Ag7Ga5 (space group C2/m) / r²SCAN+rVV10 / bulk modulus: 96 GPa
Au2Pt3Ba (space group P6/mmm) / r²SCAN / energy of formation: -0.56 eV/atom